First-principles data

Task: estimate the HSE06 result for LaAgSb [P6_3/mmc] (remark: without LO-TO splitting).
Answer: highest zone-center phonon frequency 150 cm-1

Task: estimate the PBEsol result for Nb8Si [I4/mmm] (remark: without LO-TO splitting).
Answer: highest zone-center phonon frequency 300 cm-1

Q: What does MACE-MPA-0 (machine-learned potential) give for Ag5SbO4Se [P4/nmm] (remark: without LO-TO splitting)?
A: The highest zone-center phonon frequency is 630 cm-1.

Task: estimate the PBEsol result for MnRu [Pm-3m] (remark: without LO-TO splitting).
Answer: highest zone-center phonon frequency 231 cm-1

Q: What does rVV10 give for C3H6CrN2O6 [P2_1/m] (at 2 GPa) (remark: without LO-TO splitting)?
A: The highest zone-center phonon frequency is 3471 cm-1.

Q: What does MEAM (force field) give for CoNi5 [P4/mmm] (remark: without LO-TO splitting)?
A: The highest zone-center phonon frequency is 319 cm-1.

Q: What does PBEsol give for Fr4CuBr3 [Cmmm] (remark: without LO-TO splitting)?
A: The highest zone-center phonon frequency is 79 cm-1.

Q: What does PET-OMAD-S (machine-learned potential) give for Mo6SnSi [P4/mmm] (remark: without LO-TO splitting)?
A: The highest zone-center phonon frequency is 291 cm-1.